First-principles data

compound & symmetry & system & method & remark & ¹⁷O Fermi contact term [MHz] & ¹⁷O dipolar hyperfine coupling T (A∥ = a_iso + 2T) [MHz] & quadrupolar coupling constant χ of oxygen-17 [MHz] & η & Voronoi spin population of the atom [electrons] & PAW-sphere s spin population of the atom [electrons] \\
\hline
HfO2 & Pca21, No. 29 & silicon-oxygen pair (Si_Hf–O_i), charge +1, spin 1/2, about C1 symmetry, nucleus: O with 3 Hf at 1.99 to 2.07 Å, 2.38 Å from the atom with the most spin & HSE06 & the electron may be partly the host's own & -7.61 & -5.83 & -1.11 & 0.59 & 0.032 & 0.001 \\